DFT results

At the DFT-LDA level, a 2D sheet of Nb1 S2 (space group R-3m, No. 166) (1L) shows a DOS within ~0.2 eV of E_F of 0.602 states/eV per atom.
At the DFT-LDA level, Cd1 Mg3(111) surface (space group Pm-3m, No. 221) (film thickness 10.0 Å) shows a DOS within ~0.2 eV of E_F of 0.462 states/eV per atom.
At the DFT-LDA level, Si1 Ti1 (space group Cmmm, No. 65) shows a DOS within ~0.2 eV of E_F of 0.598 states/eV per atom and an average Fermi velocity of 4.251 10⁵ m/s.
According to revPBE, As1 Nb1 P1 Ta1(010) surface (space group Imm2, No. 44) (film thickness 5.1 Å) has a DOS within ~0.2 eV of E_F of 0.922 states/eV per atom.
According to DFT-LDA, the (001) surface of IrO2 (space group P42/mnm) (7.9 Å film) has a DOS within ~0.2 eV of E_F of 0.842 states/eV per atom.
At the optB88-vdW level, LaRhSi3 (space group I4mm) shows a DOS within ~0.2 eV of E_F of 0.339 states/eV per atom.
According to WC, the (010) surface of TiPtNiAl3 (space group Amm2) (3.9 Å film) has a DOS within ~0.2 eV of E_F of 0.759 states/eV per atom.
At the WC level, a slab model of the (110) surface of B1 P1 (thickness ~10 Å, Sb replacing the outermost P atoms) shows a DOS within ~0.2 eV of E_F of 0.188 states/eV per atom.
According to DFT-LDA, C1 Hf1 Si1 Ti1 (space group Pmc21, No. 26) has a DOS within ~0.2 eV of E_F of 0.328 states/eV per atom.
At the DFT (PBE) level, Mo1 N2 Ta1(11-20) surface (space group P3m1, No. 156) (film thickness 6.1 Å) shows a DOS within ~0.2 eV of E_F of 0.373 states/eV per atom.
According to DFT (PBE), Rh1 Ru3(010) surface (space group Pmmn, No. 59) (film thickness 8.6 Å) has a DOS within ~0.2 eV of E_F of 1.334 states/eV per atom.
At the DFT (PBEsol) level, Ba1 S3 Ta1 (space group P63/mmc, No. 194) shows a DOS within ~0.2 eV of E_F of 0.260 states/eV per atom.
According to DFT-LDA, a 2D sheet of Nb2 S6 Sn1 (space group C2/m, No. 12) (2-layer-thick film) has a DOS within ~0.2 eV of E_F of 0.257 states/eV per atom.
At the DFT (PBE) level, RhGe (space group Pnma) shows a DOS within ~0.2 eV of E_F of 0.468 states/eV per atom.
At the DFT-LDA level, B2 Fe1 Ni1(010) surface (space group Pmn21, No. 31) (film thickness 10.2 Å) (remark: doubtful) shows a DOS within ~0.2 eV of E_F of 0.666 states/eV per atom.
At the DFT (PBE) level, the (0001) surface of hcp Rh (space group P63/mmc) (8.8 Å film) shows a DOS within ~0.2 eV of E_F of 2.109 states/eV per atom.
At the DFT (PBEsol) level, Cu1 Mg1 Sb2 Sr1 (space group P3m1, No. 156) shows a DOS within ~0.2 eV of E_F of 0.446 states/eV per atom.
According to DFT (PBEsol), C1 N1 Nb1 Ta1(11-20) surface (space group R3m, No. 160) (film thickness 9.4 Å) has a DOS within ~0.2 eV of E_F of 0.452 states/eV per atom.
According to r2SCAN meta-GGA, the (10-10) surface of δ′-NbN (space group P63/mmc) (10.2 Å film) has a DOS within ~0.2 eV of E_F of 0.396 states/eV per atom.
At the DFT (PBE) level, the (100) surface of BaRhAgAs2 (space group I-4m2) (8.9 Å film) shows a DOS within ~0.2 eV of E_F of 0.489 states/eV per atom.
At the DFT-LDA level, Ag1 Li2 Sn2 (space group I41/amd, No. 141) shows a DOS within ~0.2 eV of E_F of 0.247 states/eV per atom.
At the r2SCAN meta-GGA level, Al4 Sr1(100) surface (space group I4/mmm, No. 139) (film thickness 11.0 Å) shows a DOS within ~0.2 eV of E_F of 0.334 states/eV per atom.
At the DFT (PBE) level, As1 P1 Rb6 (space group P-6m2, No. 187) (remark: doubtful) shows a DOS within ~0.2 eV of E_F of 0.088 states/eV per atom.
According to DFT (PBE), C2 Ti1 Zr1 (space group R-3m, No. 166) has a DOS within ~0.2 eV of E_F of 0.151 states/eV per atom and an average Fermi velocity of 5.530 10⁵ m/s.